compound, space group, theory, Im ε_inter at ħω = 3 eV, Im ε_inter at ħω = 5 eV
MgPd14Ga, P4/mmm, r2SCAN meta-GGA, 10, 5.4
Nb6MoRh, I4/mmm, r2SCAN meta-GGA, 21, 15